an In vacancy near the interface of Al2O3 on As-terminated In0.5Ga0.5As(001) (8.4 Å into the In0.5Ga0.5As from interface 2, the lower As-terminated (001) face of In0.5Ga0.5As against Al2O3, at a site bonded to 4 As) was studied in TASK (remark: one site in one model; one charge is only metastable; the defect moves or rebonds away from this site; a broken-symmetry spin state; the same calculation in HSE06 missed its lab check), where its 0/-1 CTL relative to the In0.5Ga0.5As VBM equals -0.22 eV.